{"compound": "SrTeF6", "space_group": "Fm-3m", "method": "BEEF-vdW", "calculated lowest direct band-gap energy E_dir [eV]": 4.509}
{"compound": "TiNb2Ga", "space_group": "P4/mmm", "method": "PBEsol", "remark": "without LO-TO splitting", "highest optical phonon frequency at Γ [1/cm]": 287}
{"compound": "Mg2PbO4", "space_group": "Fd-3m", "method": "SevenNet-0 (machine-learned potential)", "bulk modulus K [GPa]": 110}
{"compound": "TaNiSi", "space_group": "F-43m", "method": "PBEsol", "stiffness matrix element C44 [GPa]": 81.00, "direction-averaged Drude plasma frequency [eV]": 4.727, "ρ × λ (directional average) [10⁻¹⁶ Ω m²]": 9.183, "Poisson's ratio (Hill)": 0.327, "v_L (polycrystal) [km/s]": 5.535, "v_t (polycrystal) [km/s]": 2.807}
{"compound": "Sc3ZnS", "space_group": "Pm-3m", "method": "r2SCAN", "formation energy from the elements [eV atom⁻¹]": -0.80}
{"compound": "Ba2BiNbO6", "space_group": "C2/m", "system": "+1.6% uniaxial strain along [001], other dimensions held", "method": "PBEsol", "E(ε) − E(0) [meV per atom]": 2.828, "σ (uniaxial, tension positive) [GPa]": 3.600}
{"compound": "CuHg2GaS4", "space_group": "I-4", "method": "HSE06", "formation energy from the elements [eV atom⁻¹]": -0.46}
{"compound": "PtNi7", "space_group": "Fm-3m", "method": "r2SCAN", "net magnetization [μ_B/atom]": 0.67}
{"compound": "LuHTeSe", "space_group": "Pm", "method": "r2SCAN+D3(BJ)", "mean atomic volume [Å^3/atom]": 25.7}
{"compound": "Rb2NaRhI4Br2", "space_group": "C2/m", "method": "LDA", "highest Gamma-point phonon wavenumber of the calculated cell [1/cm]": 255.8, "alloy formation enthalpy from the P-3m1 parent compounds Rb2NaRhBr6 and Rb2NaRhI6 [meV per atom]": -0.589}
{"compound": "SiGe7", "space_group": "P-4m2", "system": "-3% uniaxial strain along [110]", "method": "r2SCAN", "calculated band gap [eV]": 0.31}
{"compound": "Cd3MgS3Se", "space_group": "P3m1", "method": "PET-OMAD-S+D3(BJ) (machine-learned potential)", "mean atomic volume [Å^3/atom]": 24.3}